DFT results

Task: estimate the ωB97M-V/SMD//B3LYP-D4 result for the second transition state in the aqueous cleavage of the Si-O bond of Si(C2H5)(OH)2-OSiH3 (a cluster model of a low-k film or a silane's monolayer) by F⁻ (3 further explicit waters, etchant at 1 mol/L, associative path; at this point: Si-O breaks).
Answer: Wiberg bond order between the central Si and the leaving O 0.23, intrinsic atomic orbital partial charge on the central silicon atom 1.82 e and partial charge on the leaving oxygen from intrinsic atomic orbital analysis -1.03 e

Q: What does one-shot HSE06 on r²SCAN+rVV10 orbitals and geometries give for a free-standing (101) slab of tetragonal (P42/nmc) ZrO2 with 6 cation layers (indexed on a 3.6 × 3.6 × 5.2 Å cell, 1×2 cell, bare, doped with 2 Y for Zr and 1 O vacancy per 91 Å² cell, dopants in the outermost cation layer) (remark: not checked against measurements)?
A: The solution energy relative to bixbyite Y2O3 and monoclinic ZrO2 is -0.861 eV per Y.

Q: What does rev-vdW-DF2 give for diffusion of the Si vacancy in bulk CoSi2 (remark: the same calculation in r2SCAN missed its lab check)?
A: The migration energy is 1.61 eV.

Task: estimate the r²SCAN+rVV10 result for the reaction MoCl5 → MoCl4* + Cl* at a full inhibitor layer of butanethiol (bound by BuSH + OH* → C4H9S* + H2O; 3.1 per nm²) on amorphous Ta2O5 with 4.7 OH per nm² (1.27 nm² cell) (remark: an unconfirmed saddle; one patch of a glass that a learned potential made; the slab has a lower form).
Answer: interatomic distance between the reacting molybdenum and oxygen atoms at the transition state 2.14 Å, interatomic distance between the reacting chlorine and tantalum atoms at the transition state 3.14 Å and interatomic distance between the reacting molybdenum and chlorine atoms at the transition state 2.51 Å